Calculated properties

[r2SCAN+rVV10] cubic rocksalt (B1) Al0.67Sc0.33N with 50% gallium substitution on the cation sublattice, stress-free, Ga24Sc16Al8N48 SQS supercell, one configuration: average Bader charge of Ga = 1.71 e, average Bader charge of Sc = 1.91 e, average Bader charge of Al = 2.52 e, average Bader charge of N = -1.91 e
[r2SCAN+rVV10] wurtzite GaN with Li on 2.08% of the cation sites and Zr on 4.17% of the cation sites, stress-free, one quasi-random Ga45Zr2LiN48 cell: average Bader charge of Ga = 1.66 e, average Bader charge of Zr = 2.31 e, average Bader charge of Li = 0.87 e, average Bader charge of N = -1.67 e
[r2SCAN+rVV10] wurtzite Al0.83Sc0.17N with Ga on 50% of the cation sites, stress-free, one quasi-random Ga24Al16Sc8N48 cell: average Bader charge of Ga = 1.65 e, average Bader charge of Al = 2.50 e, average Bader charge of Sc = 1.89 e, average Bader charge of N = -1.97 e
[r2SCAN+rVV10] layered hexagonal (held flat) GaN with Er on 4.17% of the cation sites, stress-free, one quasi-random Ga46Er2N48 cell: average Bader charge of Ga = 1.70 e, average Bader charge of Er = 1.93 e, average Bader charge of N = -1.71 e
[r2SCAN+rVV10] zinc blende GaN with Zn on 25% of the cation sites and Nb on 12.5% of the cation sites, stress-free, one quasi-random Ga30Zn12Nb6N48 cell: average Bader charge of Ga = 1.64 e, average Bader charge of Nb = 2.33 e, average Bader charge of Zn = 1.11 e, average Bader charge of N = -1.60 e
[r2SCAN+rVV10] wurtzite-type GaN doped with zinc on 4.17% of the cation sites and oxygen on 4.17% of the anion sites, stress-free, Ga46Zn2N46O2 SQS supercell, one configuration: average Bader charge of Ga = 1.67 e, average Bader charge of Zn = 1.13 e, average Bader charge of N = -1.66 e, average Bader charge of O = -1.34 e
[r2SCAN+rVV10] wz-GaN:Zn,Ti with 16.7% Zn and 16.7% Ti as percentages of all cation sites, film orientation (0001), +2% biaxial strain, Ga32Zn8Ti8N48 simulation cell, one quasi-random structure: average Bader charge of Ga = 1.66 e, average Bader charge of Zn = 1.12 e, average Bader charge of Ti = 2.04 e, average Bader charge of N = -1.63 e
[r2SCAN+rVV10] Ga-doped, O-deficient tetragonal Hf0.5Zr0.5O2 (P42/nmc) with Ga on 6.25% of cation sites and compensating vacancies on 1.56% of O sites, on a (111) polar-phase template at 0% epitaxial strain, in its own energetically favored orientation, one Hf15Zr15Ga2O63 quasirandom configuration (remark: the tetragonal cell is distorted, and is tetragonal only on average): average Bader charge of Ga = 1.99 e, average Bader charge of Hf = 2.73 e, average Bader charge of Zr = 2.70 e, average Bader charge of O = -1.35 e